Compound, Case, Theory, Remark, ¹¹⁵In nuclear quadrupole coupling constant [MHz], ∫(ρ↑ − ρ↓) dV over the atom's Voronoi cell [electrons]
c-In2O3, "aluminum-for-indium substitution adjacent to a zinc-for-indium substitution (AlIn–ZnIn), charge 0, spin 1/2, on the In site with 6 O at a mean 2.18 Å and the In site with 6 O at a mean 2.19 Å, about C1 symmetry, nucleus: In with 6 O at 2.12 to 2.24 Å, 2.24 Å from the atom with the most spin", PBEsol on HSE06 geometries, "a lower, rearranged state exists", -141, -0.006